DFT results

Task: estimate the rev-vdW-DF2 result for NH3 adsorbed on Ru(0001) precovered with 2.0 CH2CHCHCH2 per nm² (1.02 nm² cell).
Answer: shortest N-Ru distance (adsorbate N, surface Ru) 2.22 Å and length of the longest N-H bond within the adsorbed species 1.03 Å